| Compound | Case | Theory | Mean length of its Pd-Pd bonds to the surface (before the kick) [Å] | net atomic charge from Bader analysis of the Pd atom about to be kicked [e] | Mean Bader charge on the bonded Pd neighbors before the kick [e] |
|---|---|---|---|---|---|
| pristine palladium (110) surface | recoil ejection of Pd from the surface, kick along the outward normal to the Pd atom, which has 7 Pd-Pd bonds to the surface and is outermost, 0.86 nm² cell at 0 K | DFT-r2SCAN | 2.71 | -0.02 | 0.00 |